## Ag2InBS4 in #82
PET-OMat-S (machine-learned potential) results
elastic stiffness constant C44: 25.32 GPa
polycrystalline Poisson's ratio ν (Hill average): 0.357
aggregate compressional wave velocity V_P: 4.454 km/s
aggregate shear-wave velocity V_S: 2.098 km/s
Debye characteristic temperature from elastic data: 256.5 K

## Zr2C in #164
LDA results
remark: doubtful
average band velocity magnitude at E_F: 2.812 10⁵ m/s

## BaCaBiF in #129
BEEF-vdW results
remark: without LO-TO splitting
highest phonon wavenumber at q = 0 (without LO–TO splitting): 208 cm⁻¹

## MgInGaO4 in #160, -1% biaxial strain in the (0001) plane
PBEsol results
computed E_g^dir: 2.310 eV

## chalcopyrite AgAlSe2
r2SCAN results
crystal density: 4.938 g/cm³
mean nearest-neighbor separation: 2.464 Å
a: 6.002 Å
c: 10.93 Å
Al-site bond length averaged over the 4 nearest neighbours: 2.397 Å
experimental value: density = 5.07 g/cm³ (chalcopyrite, X-ray), a = 5.968, c = 10.77 Å (chalcopyrite, 298 K)

## Rb2LiAlH6 in #164
PET-MAD-S 1.6 (machine-learned potential) results
elastic stiffness constant C44: 5.25 GPa
polycrystalline Poisson's ratio ν (Hill average): 0.234
aggregate compressional wave velocity V_P: 3.692 km/s
aggregate shear-wave velocity V_S: 2.175 km/s
Debye characteristic temperature from elastic data: 293.8 K

## MnAu2 in #71, on the lattice of MnPt2
PBEsol+DMFT results
largest persistent d-electron local moment in the paramagnet: 3.717 Bohr magnetons
largest unscreened (instantaneous) d-shell local moment: 3.826 Bohr magnetons

## Ag3AsO4 in P-43n, +3% biaxial strain in the (001) plane
r2SCAN results
frequency of the lowest Γ-point optical mode (negative values denote imaginary frequencies): -30.65 cm⁻¹

## In2GaAsSb2 in #8
HSE06 results
computed energy gap: 0.00 eV

## Ag4Zr2Se3S3 in Cm
r2SCAN results
harmonic mean of the directional hole effective masses: 0.683 mₑ

## Hf3CN2 in #71, on the lattice of Hf3BN2
optB88-vdW results
electronic DOS in a window of about ±0.2 eV centered on the Fermi energy: 0.265 states/eV per atom

## BiTiO3 in #167
SCAN+rVV10 results
electronic DOS in a window of about ±0.2 eV centered on the Fermi energy: 0.388 states/eV per atom

## Rh5Ru in #123
r2SCAN results
(ρλ)_c: 5.841 10⁻¹⁶ Ω m²

## Ga2Al2P3As in #42
PBEsol results
mean clamped-ion dielectric constant: 9.893
mean long-wavelength refractive index: 3.145

## K2AuH5 in #107
PBEsol results
formation energy per atom: -0.21 eV/atom

## Pd4SiGe3 in #25
SevenNet-l3i5 (machine-learned potential) results
frequency of the lowest Γ-point optical mode (negative values denote imaginary frequencies): -57.09 cm⁻¹